- orthorhombic RbAsO2 (rubidium metaarsenite) (Pbcm): r2SCAN formation enthalpy -1.68 eV atom⁻¹
- wurtzite ZnS (P63mc), Al substituting for Zn, 1 in 18: r2SCAN lattice parameter a 3.819 Å, lattice constant c 6.239 Å, average bond length at the dopant site (4 nearest neighbors) 2.280 Å, relative variation of the volume per atom 0.720 %
- hcp nickel (P63/mmc), (10-10) surface plane, t_film = 12.9 Å: PBE work function φ 4.92 eV; vs lab value: Ni (Fm-3m): work function = 4.91 eV
- rhombohedral Hf2PdAl3 intermetallic (R-3m), Co_Pd center, substituted fraction x = 1/4: PBE density of electronic states g(E) within roughly 0.4 eV on either side of the Fermi level 0.794 states/eV per atom
- GeSi3O8 (C2/m), B substituting for Si (site 2 of 2), 1 in 9: LDA lattice parameter a 8.523 Å, cell length b 5.406 Å, lattice constant c 4.238 Å, average bond length at the dopant site (6 nearest neighbors) 1.913 Å, relative variation of the volume per atom 0.779 %
- ferruccite (sodium borofluoride), (0 0 1) surface plane, t_film = 13.7 Å: CHGNet 0.3.0+D3(BJ) (machine-learned potential) surface energy γ 0.25 J m-2
- monoclinic GeSi2 (C2/m), neutral V_Ge center, biaxially strained by -3% in the (001) plane ({311} in cubic notation), cell of 36 atoms, germanium-rich conditions: PBEsol E_f 2.52 eV
- alpha-cristobalite silicon(IV) oxide (P41212), neutral V_Si center, cell size N_atoms = 24: PBE calculated widest gap in the density of states around EF 3.825 eV, calculated HOMO-LUMO energy gap ΔEHL 0.934 eV; vs lab value: undoped SiO2 (phase not stated): band gap = 8.8 eV (approximate value)